Within PBEsol, FeCoNi2 (Pmm2, no. 25) is found to have a cell length a of 3.478 Å, a b-axis length of 3.491 Å, a c-axis length of 6.959 Å, a ρ_calc of 9.124 g/cm³, an average nearest-neighbor distance ⟨dNN⟩ of 2.450 Å and a distance from cobalt to the closest atom in its first coordination shell of 2.445 Å.